Simulation summary

formula, system, method, remark, initial-state Ga 1s core-level binding energy shift relative to the Ga average in the defect-free film [eV], initial-state Ga 1s core-level binding energy shift relative to the same atom in the defect-free structure [eV]
InGaZnO4 in the amorphous phase, "Ga atom (neighbours O at 1.81, 1.82, 1.86 and 1.90 Å; nearest metal Zn at 3.09 Å; 2.46 Å from the defect) at interstitial H (charge +1; as a hydroxyl; nearest metals Ga at 2.5 Å, Ga at 2.6 Å, In at 2.6 Å, Ga at 2.9 Å and Zn at 3.1 Å)", DFT-r2SCAN, "not checked against measurements; a learned potential made the glass; without the cell's charged background, about 0.2 eV higher per unit of positive charge; with the core hole its sign may differ", 0.21, 0.76